revTPSS predicts that Si2S3O (space group C2, #5) has a SiS2–SiO2 mixing energy (I-42d endmembers as reference) of 65.91 meV/atom.
WC gives SiSO (space group I2_12_12_1, #24) (remark: doubtful: the cell and its end members may not have kept one structure) a SiS2–SiO2 mixing energy (I-42d endmembers as reference) of 94.59 meV/atom.